DFT results

Within r2SCAN+rVV10 on r2SCAN geometries, interstitial Rb in amorphous InGaZnO4 (E_F at midgap) (remark: not checked against measurements; a learned potential made the glass) is found to have an equilibrium charge state of 1 e. Within r2SCAN+rVV10, a free-standing rock-salt (Fm-3m) MgO(100) slab with 8 cation layers (2×2 supercell, 2 × (NH substituted for O) per 35 Å² cell on each surface) (remark: not checked against measurements) is found to have a mean Bader charge of the cations in cation layer 1, counted inward from the surface and averaged over the two faces of 1.65 e, a mean Bader charge of the cations in cation layer 2, counted inward from the surface and averaged over the two faces of 1.67 e, a mean Bader charge of the cations in cation layer 3, counted inward from the surface and averaged over the two faces of 1.67 e and a mean Bader charge of the cations in cation layer 4, counted inward from the surface and averaged over the two faces of 1.67 e. Within HISS, interstitial N in diamond cubic Si (space group Fd-3m) (net spin 0 μB at charge +1 and 1 μB at charge 0) (remark: other motions may carry the capture; such barriers missed their lab check, and real ones can be far lower) is found to have an electron capture barrier from Marcus theory (initial charge state +1) of 0.64 eV and a Marcus barrier for hole capture in charge state 0 of 0.47 eV. C8Cs (space group P6/mmm) (after r2SCAN structural relaxation) was studied in HSE06 + Boltzmann transport with a constant mean free path (remark: the same calculation in r2SCAN missed its lab check; so anisotropic that a polycrystal's value can lie far from the mean), where its ordinary Hall coefficient R_0 at 295 K in a weak field parallel to a (negative for electron-like carriers) equals -5.59 ×10⁻¹⁰ m³/C, its weak-field ordinary Hall constant at 295 K for a c-axis field (positive if hole-like) equals 1.79 ×10⁻¹⁰ m³/C and its directional mean of the ordinary Hall coefficient for ω_cτ ≪ 1 at 295 K (R_H < 0 for electrons) equals -3.13 ×10⁻¹⁰ m³/C. Within r2SCAN, Cl interstitial in amorphous In-Ga-Zn-O (In:Ga:Zn = 2:1:1) (mean over sites, E_F = E_c, versus ½Cl2) (remark: a learned potential made the glass; not checked against measurements) is found to have a defect formation energy, q = -1 of -0.88 eV. Within ωB97X-D3(BJ), gaseous GeH3(NCO)⁺ (doublet, cation of: (isocyanato)germane) is found to have a ZPE correction of 0.950 eV, a minimum harmonic frequency ω_min of 62 cm-1 and a highest harmonic frequency ω_max of 2300 cm-1. Within CCSD(T)//ωB97X-D3(BJ), gaseous MoCp(CO) (name: carbonyl(cyclopentadienyl)molybdenum) (remark: a ground state's spin is unsure) is found to have an IP_vert of 6.69 eV and an AIE of 6.50 eV. A Ga atom (bonded to 4 O; 3.69 Å from the defect) at interstitial H (charge -1; as a hydroxyl; nearest metals In at 2.7 Å, In at 2.7 Å, In at 2.7 Å, Ga at 2.8 Å and In at 3.2 Å) in amorphous In-Ga oxide (In:Ga = 3:1) was studied in HSE06 on r2SCAN geometries (remark: such values missed their lab check; a learned potential made the glass; metals trap two of the electrons, and in HSE06 such forms are almost never as stable as charge +1; includes a lasting rearrangement of the glass), where its ⁷¹Ga QCC (C_Q) equals 12.0 MHz. Within PBE0-D3(BJ)//ωB97X-D3(BJ), the gas-phase dissociative electron attachment e⁻ + GeHMeCl → GeMeCl + H⁻ (remark: not checked against measurements) is found to have an E_th (thermochemical, 0 K) of 1.26 eV. Within ωB97M-V//PBE0-D3(BJ), the gas-phase reaction AlEtCl2 → AlHCl2 + C2H4 (remark: not checked against measurements) is found to have a heat of reaction at 298 K (ΔH, negative if exothermic) of 130.3 kJ/mol, a Δ_rG (298 K, 1 bar) of 88 kJ/mol, a Δ_rG (500 K, 1 bar) of 58 kJ/mol and a Δ_rG (700 K, 1 bar) of 29 kJ/mol. Within transition-state theory on rev-vdW-DF2//r2SCAN+rVV10, aniline adsorbed on bare WC(0001), ending in W (supercell area of 0.88 nm²) (remark: not checked against measurements) is found to have an Arrhenius E_a for molecular desorption at 250 °C of 3.13 eV, a log10[k_des,mol (s⁻¹)] at 150 °C of -17.8, a log10[k_des,mol (s⁻¹)] at 250 °C of -10.7, a log10[k_des,mol (s⁻¹)] at 350 °C of -5.9 and a log10[k_des,mol (s⁻¹)] at 450 °C of -2.4. a 2-atom Au cluster on monolayer WSe2 (lowest form found, unreacted with the surface) was studied in PBEsol (remark: the same calculation in r2SCAN+rVV10 missed its lab check), where its island binding energy per atom with respect to well-separated adatoms (> 0 if bound) equals 0.94 eV, its detachment energy of one atom to an isolated adatom equals 1.88 eV, its energy per metal atom referenced to the bulk phase of the metal equals 1.78 eV and its cohesive energy per atom of the adsorbed cluster, including its bonding to the surface, vs. free atoms (positive = bound) equals 1.95 eV.